DFT-r2SCAN predicts that BeSiAsP in Cc has a net moment of 0.00 μB/atom. DFT-r2SCAN predicts that AcAs in Fm-3m (no spin) has an energy of formation of -1.79 eV/atom. r2SCAN+U, at the ground state's structure predicts that Ba2LuH3O2 in Cccm has an estimated depth of Ce³⁺'s 5d level below the conduction band of 0.74 eV. DFT-PBEsol predicts that Lu4InTe3 in P2/c has a volume of 26.9 Å³/atom. DFT-r2SCAN predicts that the (1 1 1) face of Cr3Be3C in Fd-3m has a surface energy of 2.42 J/m2. r2SCAN+rVV10 predicts that InHf3S6 in Cm has a calculated band gap of 0.00 eV. DFT-r2SCAN gives the (10-10) surface of MgTi6Ru7 in R-3 a work function of 4.14 eV. the single-layer tool (HSE06, on r2SCAN+D4's structure) predicts that BiSbSe2S in P-6m2 (orbitals: Bi S Sb Se) has a band gap of a free layer in HSE06 of 1.22 eV. r2SCAN+U gives TiW2O5(PO4)2 in P2_1 a net moment of 0.00 μB/atom. r2SCAN+U predicts that the (10-14) face of ilmenite nickel titanate (on: cation) (remark: with the H2O split) has an adsorption energy of H2O on a metal or metalloid ion of -1.32 eV and an adsorption energy of CO on a metal or metalloid ion less that of H2O of 0.67 eV. DFT-r2SCAN predicts that Hf2Zr4Fe9Co3 in P-3m1 has a bulk modulus of 147 GPa. DFT-r2SCAN predicts that TiW2N5 in Cmcm has a net moment of 0.00 μB/atom.